Crystal; Symmetry; Case; Theory; Remark; E_surf [J m-2]
Ag2CuPSe4; Pmn21; (010) surface; DFT (r2SCAN); -; 0.15
pyrochlore Mn₂Lu₂O₇; -; (331) surface plane; r²SCAN+U; may be polar; 1.67
KSnAsTe; P4/mbm; (100) surface; r²SCAN+rVV10; -; 0.34
CuZnAuSiTe4; I-4; (100) surface; DFT (r2SCAN); -; 0.37
monoclinic RuAsTe; P2₁/c, no. 14; (111̄) surface plane; DFT (r2SCAN); -; 1.20
La2NiIr3; R-3m; (10-11) surface, no spin; DFT (r2SCAN); -; 1.57
hexagonal Ga₃AsS₃; P6₃mc, no. 186; (101̄2) surface plane; r²SCAN+rVV10; -; 0.67
orthorhombic TaLiCs₂O₄; Fddd, no. 70; (021) surface plane; DFT (r2SCAN); perhaps lowered by a distortion; 0.21
Li2MnF4; P4122; (110) surface; r²SCAN+U; -; 0.51
trigonal SrTl₂Sb₄Si₄O₂₀; P3̄1m, no. 162; (0001) surface plane, another cut of the same face; r²SCAN+rVV10; -; 1.05
TmMgS2; Fd-3m; (100) surface; DFT (r2SCAN); -; 0.57
KCuO2; Cmcm; (110) surface; r²SCAN+U; -; 0.23